Simulation summary

Within rev-vdW-DF2, Zr(C2H4)Cl3* splitting into ZrCl3* and C2H4* on the (110) facet of D0₂₃-ZrAl3, Al-terminated (remark: this method puts whole depositions too far uphill) is found to have a reaction energy (each species adsorbed separately) of 0.56 eV.
the reaction Cu(C2H5)* → Cu* + C2H5* on Al/Cu-terminated η2-CuAl(001) (axes b < c < a) was studied in RPBE//rev-vdW-DF2 (remark: this method puts whole depositions too far uphill), where its reaction energy (each species adsorbed separately) equals 0.00 eV.